1. gaseous Ga(SMe)3: PBE0-D3(BJ) molecular dipole 0.00 D, energy of the highest occupied molecular orbital -6.91 eV, calculated frontier orbital energy gap 6.18 eV, ZPE 309.1 kJ mol⁻¹, S⦵(298 K) 464 J/(mol K), harmonic wavenumber of the most intense infrared absorption 438 cm^-1
2. HfO₂/SiO₂/Si(001) stack, interface 1, the upper (001) face of Si against SiO2: r2SCAN meta-GGA (remark: one small model of the interface; the same calculation in HSE06 missed its lab check) VBO (VBM of Si minus VBM of amorphous SiO₂) 3.36 eV, conduction band offset (CBO) of amorphous SiO₂ relative to Si, positive if the amorphous SiO₂ CBM is higher 2.24 eV
3. anatase-type TiO₂ containing 2 interstitial H and 1 Ti-site Sr for every 8 formula units, lowest arrangement found, stress-free, space group P2: HSE06 on r²SCAN+rVV10 geometries (remark: not checked against measurements) calculated band gap 3.68 eV
4. heavily tin-doped GaN (P63mc, 2.78% of the gallium replaced, 1.2×10²¹ dopant atoms/cm³), periodic array of neutral dopants, at the undoped r2SCAN lattice, no spin-orbit coupling: TASK on r²SCAN geometries (remark: the same calculation in HSE06 missed its lab check) calculated energy gap change of the dopant-free host with an equal number of excess electrons in a homogeneous neutralizing background -0.045 eV, blue shift of the absorption edge of the undoped host at the same electron concentration in jellium 1.480 eV, optical effective mass of the undoped host with the same number of electrons added in a jellium background 0.444 m₀, unscreened ħω_p (undoped host, same electron count, jellium background) 1.95 eV
5. tetragonal (P42/nmc) HfO₂:Ba with Ba at a cation-site fraction of 3.12% and compensating V_O at an O-site fraction of 1.56%, clamped to the polar phase's (001) plane at -2% biaxial strain, in its own lowest orientation, one quasi-random Hf31BaO63 cell: r²SCAN+rVV10 (remark: this method missed its lab check; the tetragonal cell is distorted, and is tetragonal only on average) mean strain-clamped static permittivity, electronic plus ionic 28.8, clamped static out-of-plane κ for a fourfold axis lying in the film plane 27.0, smallest eigenvalue of the static ε_r tensor at zero strain change 24.9, intermediate principal low-frequency dielectric constant at constant strain, ionic plus electronic 26.5, largest principal static dielectric constant at fixed strain 35.0
6. amorphous indium gallium zinc oxide with an atomic ratio of In:Ga:Zn = 4:2:3, Ga atom (bonded to 4 O; 2.80 Å from the defect) at interstitial H (charge -1; as a hydroxyl; nearest metals Ga at 2.4 Å, Zn at 2.5 Å, Ga at 2.8 Å, Ga at 2.9 Å and In at 3.0 Å): r2SCAN meta-GGA (remark: not checked against measurements; a learned potential made the glass; it may ionize in a larger cell; metals trap two of the electrons, and in HSE06 such forms are almost never as stable as charge +1; includes a lasting rearrangement of the glass; without the cell's charged background, about 0.2 eV higher per unit of positive charge; with the core hole its sign may differ) initial-state ΔBE(Ga 1s) vs. the Ga mean in the defect-free film 0.00 eV, defect-induced initial-state shift in the Ga 1s binding energy of the same atom 0.12 eV
7. gas-phase dissociative ionization e⁻ + SnF4(NCMe) → SnF4 + MeCN⁺ + 2 e⁻, NCMe: acetonitrile: ωB97M-V//ωB97X-D3(BJ) (remark: not checked against measurements) minimum energy thermochemically required for the reaction at 0 K 12.63 eV
8. gas-phase dissociative electron attachment e⁻ + S(OMe)2 → S(OMe)⁻ + OCH3: CCSD(T)//ωB97X-D3(BJ) (remark: not checked against measurements) minimum energy thermochemically required for the reaction at 0 K 1.07 eV
9. scandium-doped zinc blende GaN, 8.33 at.% on the cation sublattice, stress-free, one quasi-random Ga44Sc4N48 cell: r2SCAN meta-GGA cell length a 4.530 Å
10. the reaction Ru(acac)3* + O* → Ru(acac)2* + CH3C(O)2CHC(CH3)O* on Ru(10-15), acac: acetylacetonate: r²SCAN+rVV10//rev-vdW-DF2 (remark: the same calculation in rev-vdW-DF2 missed its lab check; the saddle is only one stage's, and another may be higher; the barrier may be far too high, as the path may not begin at the reactant's lowest pose; DFT didn't follow the whole path) E_a relative to separately adsorbed reactants 2.16 eV
11. gaseous ZrCl(NH2), name: amidochlorozirconium: ωB97M-V//ωB97X-D3(BJ) (remark: a ground state's spin is unsure) ground-state spin multiplicity (2S + 1) 3
12. gaseous W(CO)3(PH3)⁻, doublet, anion of: tricarbonyl(phosphine)tungsten: ωB97X-D3(BJ) Hirshfeld atomic charge of W -0.14 e, lowest net charge of one carbonyl ligand from Hirshfeld population analysis -0.29 e, max. signed Hirshfeld charge on one CO ligand -0.26 e, net charge on coordinated phosphine from Hirshfeld population analysis -0.01 e, net Hirshfeld spin population at the W site 0.64, lowest integrated Hirshfeld spin density on a single carbonyl ligand -0.01
13. bond-breaking step that turns adsorbed Ti(NH₃)Cl₂ into adsorbed Ti(NH₃)Cl plus chlorine adatom on N/Ti-terminated TiN(100): RPBE//rev-vdW-DF2 (remark: this method puts whole depositions too far uphill) reaction energy for separately adsorbed reactants and products 1.06 eV
14. o-HfO₂ (Pca2₁, polar), (011) film at -2% biaxial strain: DFT-LDA (remark: not checked against measurements) cell length a 5.079 Å, cell parameter b 4.984 Å, c 4.988 Å
15. single W adatom on the Ta(110) surface: transition-state theory on RPBE with r²SCAN+rVV10's prefactor (remark: the same calculation in r2SCAN+rVV10 missed its lab check on barriers) jump rate per path along the easiest diffusion direction at 25 °C 0.25 s⁻¹, jump rate per path along the easiest diffusion direction at 100 °C 100 s⁻¹, jump rate per path along the easiest diffusion direction at 250 °C 93000 s⁻¹, jump rate per path along the easiest diffusion direction at 400 °C 4.1e+06 s⁻¹
16. amorphous InGaZnO4 (cooled at 270 K/ps), O atom (of those within 4 Å) whose 1s level changes most at an O vacancy holding one H (charge +1): r2SCAN meta-GGA (remark: such values missed their lab check; a learned potential made the glass; some sites include a lasting rearrangement of the glass) size of the quadrupole coupling C_Q of ¹⁷O (mean over the 3 sites where it's bonded to 2 In, 1 Ga and 1 Zn) 2.83 MHz
17. a-Al₂O₃ (7.2 OH/nm²), surface Al atom (bonded to 5 O, and to F of the adsorbate; 2.0 Å below the adsorbate-free surface's top heavy atom) beside intact adsorbed SiMe3F, coverage 0.90 per nm²: PBEsol ΔSCF on r²SCAN+rVV10 geometries (remark: its lab check passed, but had no case like this; one small patch, and a learned potential made the glass; the surface is metastable, as it has a lower form; its calibration, in a metal, may not carry over) Al 2p3/2 BE (vs. E_vac of the adsorbate-free surface, one-point calibration to experiment) 79.81 eV
18. the reaction CH2N* → HCN* + H* on Al-terminated Al3Ta(110): harmonic transition-state theory on optB88-vdW//rev-vdW-DF2 (remark: the same calculation in rev-vdW-DF2 missed its lab check on barriers; a lower minimum than the products' lies just after the saddle) log10(k_rev/s⁻¹) at 300 °C, per site at unit coverages 8.0
19. Σ51 (551)[1-10] symmetric tilt grain boundary in CsCl-type RuAl: r2SCAN meta-GGA (remark: not checked against measurements) grain boundary energy 1.677 J m-2, area-normalized excess volume 0.28 Å
20. gas-phase reaction CoF2 → CoF + F: a collision-limit estimate on r²SCAN-D4//PBE0-D3(BJ) with Lindemann falloff (remark: not checked against measurements; the program warned about an electronic state) lg(k_upper / s⁻¹) at 300 °C, 100 Pa of N₂ -36.5
21. Ti-substituted Pca2₁ HfO₂, 6.25% of cation sites, (001) film at -3% biaxial strain, one quasi-random Hf30Ti2O64 cell, uniform polarization reversal with the polar and spacer layers swapping roles: DFT (PBEsol) (remark: the same calculation in r2SCAN+rVV10 missed its lab check; real films switch at far lower fields) E_c (intrinsic, max. path slope, forward) 20.4 MV/cm, intrinsic coercive field from the maximum slope of the switching path, backward 20.4 MV/cm
22. bare Mo(110) surface, reaction [C5H7O2]* + MoOF4 → F* + [C5H7O2]MoOF3* at a full inhibitor layer of acetylacetone (enol) (bound by Hacac → C5H7O2* + ½ H2; 3.3 per nm²), 1.54 nm² cell, gas at 10 Pa: transition-state theory on optB88-vdW//r²SCAN+rVV10 (remark: not checked against measurements; each molecule is taken to wait as the bound ion; from a constrained structure, not a true saddle; the adsorbed precursor is ionized, so this holds only at about one per cell; the product can fall back, so it assumes a further step that takes 1 s; with estimated vibrations) lg(r_net / s⁻¹) per site, competing pathways excluded, T = 250 °C -6.3, lg(r_net / s⁻¹) per site, competing pathways excluded, T = 400 °C -7.8, lg(r_net / s⁻¹) per site, competing pathways excluded, T = 550 °C -8.8
23. amorphous GaZnO_x (Ga/Zn = 1/1), Ga atom (bonded to 4 O at 1.80 to 1.86 Å) (the lower in coupling of 2 such), defect-free, quenched sample 1: r²SCAN with semicore states (remark: such values missed their lab check; a learned potential made the glass) ⁷¹Ga quadrupolar coupling constant C_Q -19.8 MHz
24. H-terminated Ge(110), reaction H* + H* → H2(g) (recombinative desorption) at two top atoms that surface each other across a trough (Ge-H and Sn-H), 1.36 nm² cell: HSE06-D3(BJ)//r²SCAN+rVV10 with a ωB97M-V cluster correction (remark: not checked against measurements) ΔE_rxn (separated products) 1.83 eV, reaction energy, final state = products on the surface before desorption 1.69 eV, energy required to desorb the gaseous product 0.14 eV
25. SiF₃-OSi(OH)₃ + HF₂⁻ + NH₄⁺ reaction (aqueous, Si-O cleavage, SiO₂ cluster model), 3 further explicit waters, etchant at 1 mol/L, its parts already together, associative path: r²SCAN-D4/SMD//B3LYP-D4 (remark: this method missed its lab check; in ωB97M-V/SMD it lies below a neighboring minimum, so is no barrier from that side) Gibbs free energy of TS3 (H transfer) relative to the separated reactants at 25 °C -39.2 kJ mol⁻¹
26. gas-phase reaction Al(CH3CH(CH2)CH3)2(Me-amd) → Al(CH3NC(CH2)NCH3)(CH3CH(CH2)CH3) + CH3CH(CH3)CH3, Me-amd: N,N'-dimethylacetamidinate: ωB97M-V//PBE0-D3(BJ) (remark: not checked against measurements) 298 K enthalpy of reaction 132.0 kJ mol⁻¹
27. wurtzite gallium(III) nitride (P6₃mc), Ge on the N site, net spin 1 μB at charge 0 and 0 μB at charge -1: DD-r²SCAN (remark: such values missed their lab check) photoluminescence linewidth at 0 K for recombination of a conduction-band electron with the defect in charge state 0 0.41 eV, emission FWHM at 0 K for hole capture in charge state -1 0.38 eV
28. isolated neutral Al–Se diatomic system, lowest electronic state found, classical scattering by the repulsive part of the potential, Se striking Al at rest, by laboratory energy: scalar-relativistic r²SCAN (remark: not checked against measurements) −(1/N)(dE/dx)_n at E = 393 eV 493 eV Å², −(1/N)(dE/dx)_n at E = 1178 eV 844 eV Å²
29. Ge-substituted AlN in the rocksalt structure (cation-site occupancy: 12.5% Ge, 4.17% compensating vacancies), stress-free, one quasi-random Al40Ge6N48 cell: HSE06 on r²SCAN+rVV10 geometries (remark: this method missed its lab check) calculated band gap (counting any defect levels) 3.99 eV
30. a-SiO₂ (4.1 OH/nm²), MoOCl4 adsorbed on a full inhibitor layer of ethanol (bound by EtOH + OH* → C2H5O* + H2O; 3.4 per nm²), 1.45 nm² cell: transition-state theory on HSE06-D3(BJ)//r²SCAN+rVV10 (remark: not checked against measurements; one patch of a glass that a learned potential made; the slab has a lower form; with estimated vibrations) activation energy for molecular desorption from the Arrhenius equation at 400 °C 0.64 eV, log10[k_des,mol (s⁻¹)] at 250 °C 10.3, log10[k_des,mol (s⁻¹)] at 400 °C 11.8, log10[k_des,mol (s⁻¹)] at 550 °C 12.6
31. SiO2 on Si(001) under 1.5% biaxial tension, O atom (bonded to 3 Si at 1.75 to 1.92 Å; 2.6 Å from the defect's centre; 1.6 Å into the Si from the interface) at interstitial H (charge +1; 0.4 Å into the amorphous SiO2 from the interface) in a stack: HSE06 hybrid DFT (remark: one small model of the interface; includes a wider rearrangement of the stack) ground-state IAO charge of O -0.80 e
32. In4AsP3 (P-43m), B on P's site, an ordered alloy, in the growth that favours it most, with chemical potentials relative to the elements of -0.28 eV for B and -0.7 eV for P: r²SCAN+rVV10 with HSE06 band edges (remark: not checked against measurements) charge-state +2 formation energy (E_F at the VB maximum) 4.05 eV, charge-state -1 formation energy (E_F at the VB maximum) 3.58 eV, charge-state -2 formation energy (E_F at the VB maximum) 4.17 eV, defect formation energy E^f for a mid-gap Fermi level 3.01 eV